Simulation summary

When a Vac_W⁰ center (next to 6 Mo and 2 W) in ordered NbW₂.₅Mo₂.₅ (#12) (pure-element reservoirs, 36-atom supercell) is calculated with PBEsol, the formation enthalpy is 4.11 eV. We ran v2-sregTM on Ag₃Pt₂ (101) (#139) (8.3-Å-thick slab) and found that its vacuum work function is 4.74 eV.